Computed values

| Crystal | System | Theory | Remark | Thermochemical threshold energy at 0 K [eV] |
|---|---|---|---|---|
| gas-phase ion-pair formation e⁻ + Si(NH2)(NMe2) → Si(NH2)⁻ + NMe2⁺ (rearranged) + e⁻ | - | B2GP-PLYP-D3(BJ)//ωB97X-D3(BJ) | not checked against measurements; a ground state's spin is unsure | 9.52 |
| gas-phase ion-pair formation e⁻ + LaCp2H → LaCpH⁺ + Cp⁻ + e⁻ | - | PBE0-D3(BJ)//ωB97X-D3(BJ) | not checked against measurements | 7.45 |
| gas-phase dissociative electron attachment e⁻ + MoCp(NH2)2 → MoCp(NH2) + NH2⁻ | - | CCSD(T)//ωB97X-D3(BJ) | not checked against measurements; a ground state's spin is unsure | 2.42 |
| gas-phase dissociative electron attachment e⁻ + Al(EtCp)Me2 → Al(EtCp)Me⁻ (rearranged) + CH3 | - | CCSD(T)//ωB97X-D3(BJ) | not checked against measurements | 2.16 |
| gas-phase dissociative ionization e⁻ + Mo(vtms)(CO)4 → Mo(vtms)(CO)3 + CO⁺ + 2 e⁻ | vtms: vinyltrimethylsilane | PBE0-D3(BJ)//ωB97X-D3(BJ) | not checked against measurements; a structure keeps a stray imaginary mode | 15.34 |
| gas-phase dissociative ionization e⁻ + InCl(OtBu) → In(OtBu) + Cl⁺ + 2 e⁻ | - | CCSD(T)//ωB97X-D3(BJ) | not checked against measurements | 14.86 |
| gas-phase dissociative electron attachment e⁻ + BCpMe2 → BMe2⁻ + Cp | - | r2SCAN-D4//ωB97X-D3(BJ) | not checked against measurements | 3.52 |
| gas-phase ion-pair formation e⁻ + AsMe2(NEtMe) → AsMe(NEtMe)⁺ + CH3⁻ + e⁻ | - | ωB97M-V//ωB97X-D3(BJ) | not checked against measurements | 8.83 |
| the gas-phase dissociative electron attachment e⁻ + Rh(CO)(PMe3) → Rh(CO)⁻ + PMe3 | - | CCSD(T)//ωB97X-D3(BJ) | not checked against measurements | 0.44 |
| gas-phase dissociative ionization e⁻ + Sb(OH)(OiPr)2 → Sb(OH)(OiPr)⁺ + OiPr + 2 e⁻ | - | B2GP-PLYP-D3(BJ)//ωB97X-D3(BJ) | not checked against measurements | 10.34 |
| gas-phase dissociative ionization e⁻ + NiCl2(NCMe) → NiCl(NCMe)⁺ + Cl + 2 e⁻ | NCMe: acetonitrile | CCSD(T)//ωB97X-D3(BJ) | not checked against measurements | 10.75 |
| gas-phase fragmentation of SeCl(NiPr2) into separated NiPr2⁺ (isomerized) and SeCl⁻ ions by inelastic electron scattering | - | r2SCAN-D4//ωB97X-D3(BJ) | not checked against measurements | 4.59 |
| gas-phase ion-pair formation e⁻ + YCl2(NMe2) → YCl(NMe2)⁺ + Cl⁻ + e⁻ | - | PBE0-D3(BJ)//ωB97X-D3(BJ) | not checked against measurements | 7.54 |
| gas-phase dissociative ionization e⁻ + NbCl4(OtBu) → NbCl3(OtBu) + Cl⁺ + 2 e⁻ | - | ωB97M-V//ωB97X-D3(BJ) | not checked against measurements | 16.06 |
| gas-phase dissociative electron attachment e⁻ + YEt2(OH) → YEt2⁻ (rearranged) + OH | - | ωB97M-V//ωB97X-D3(BJ) | not checked against measurements | 4.81 |
| gas-phase dissociative ionization e⁻ + MgCp(NEt2) → MgCp⁺ + NEt2 + 2 e⁻ | - | PBE0-D3(BJ)//ωB97X-D3(BJ) | not checked against measurements | 9.45 |
| gas-phase dissociative ionization e⁻ + As(iPr)3 → As(iPr)2 + iPr⁺ + 2 e⁻ | - | ωB97M-V//ωB97X-D3(BJ) | not checked against measurements | 9.68 |
| the gas-phase dissociative electron attachment e⁻ + Nb(iPr)F4 → Nb(iPr)F3 + F⁻ | - | B2GP-PLYP-D3(BJ)//ωB97X-D3(BJ) | not checked against measurements | 2.05 |
| the gas-phase dissociative ionization e⁻ + CrOCl4 → CrOCl3 + Cl⁺ + 2 e⁻ | - | CCSD(T)//ωB97X-D3(BJ) | not checked against measurements; some of this molecule's thresholds have a large triples correction | 13.38 |
| the gas-phase dissociative electron attachment e⁻ + WO2H(OiPr) → W(O)H(OiPr)⁻ + O | - | CCSD(T)//ωB97X-D3(BJ) | not checked against measurements; some of this molecule's thresholds have a large triples correction | 6.34 |
| gas-phase dissociative ionization e⁻ + La(NH2)(OiPr)2 → La(NH2)(OiPr)⁺ + OiPr + 2 e⁻ | - | ωB97M-V//ωB97X-D3(BJ) | not checked against measurements | 9.49 |
| gas-phase dissociative electron attachment e⁻ + NiF(iPr-amd) → NiF + iPr-amd⁻ | iPr-amd: N,N'-diisopropylacetamidinato | r2SCAN-D4//ωB97X-D3(BJ) | not checked against measurements; an electronic state is unsure | 2.33 |
| dissociative attachment of an electron to an isolated TiCl4(thf) molecule to give TiCl3(thf) and an atomic chlorine anion | thf: tetrahydrofuran | B2GP-PLYP-D3(BJ)//ωB97X-D3(BJ) | not checked against measurements | -0.25 |
| gas-phase ion-pair formation e⁻ + AlCl(NMe2) → AlCl⁻ + NMe2⁺ (rearranged) + e⁻ | - | r2SCAN-D4//ωB97X-D3(BJ) | not checked against measurements | 7.69 |
| gas-phase dissociative ionization e⁻ + BMe2(acac) → BMe2 + acac⁺ (rearranged) + 2 e⁻ | acac: acetylacetonato | PBE0-D3(BJ)//ωB97X-D3(BJ) | not checked against measurements | 13.85 |
| neutral loss of CO on electron ionization of gaseous PtCl2(CO)2 (products: PtCl2(CO)⁺ + CO + 2 e⁻) | - | CCSD(T)//ωB97X-D3(BJ) | not checked against measurements | 11.65 |
| gas-phase dissociative electron attachment e⁻ + PtHMe(cod) → PtMe(cod) + H⁻ | cod: 1,5-cyclooctadiene | PBE0-D3(BJ)//ωB97X-D3(BJ) | not checked against measurements | 2.81 |
| gas-phase dissociative electron attachment e⁻ + TiPh(OMe)3 → Ti(OMe)3 + Ph⁻ | - | r2SCAN-D4//ωB97X-D3(BJ) | not checked against measurements | 2.00 |
| gas-phase dissociative ionization e⁻ + BCl2(OSiMe3) → BCl2⁺ + OSiMe3 + 2 e⁻ | - | CCSD(T)//ωB97X-D3(BJ) | not checked against measurements | 13.90 |
| Fe(CO)(NO)⁻ + CO channel of dissociative attachment to Fe(CO)2(NO) in the gas phase | - | CCSD(T)//ωB97X-D3(BJ) | not checked against measurements; some of this molecule's thresholds have a large triples correction | 0.05 |
| gas-phase dissociative electron attachment e⁻ + CoH(iPr-amd) → Co(iPr-amd)⁻ + H | iPr-amd: N,N'-diisopropylacetamidinato | PBE0-D3(BJ)//ωB97X-D3(BJ) | not checked against measurements; a ground state's spin is unsure | 2.57 |
| gas-phase dissociative ionization e⁻ + Zr(NH2)(NMe2) → Zr(NH2) + NMe2⁺ (rearranged) + 2 e⁻ | - | ωB97M-V//ωB97X-D3(BJ) | not checked against measurements; a ground state's spin is unsure; spin-contaminated | 9.47 |